DFT results

amorphous InGaZnO4, Zn atom (bonded to 4 O; 2.79 Å from the defect) at interstitial H (charge -1; as H on metal; nearest metals Ga at 1.7 Å, Zn at 1.7 Å, Zn at 2.8 Å, Ga at 3.1 Å and Zn at 3.2 Å) by r2SCAN meta-GGA (remark: such values missed their lab check; a learned potential made the glass; usually not the lowest form at this charge) → zinc-67 quadrupolar coupling C_Q -21.3 MHz, EFG tensor asymmetry 0.67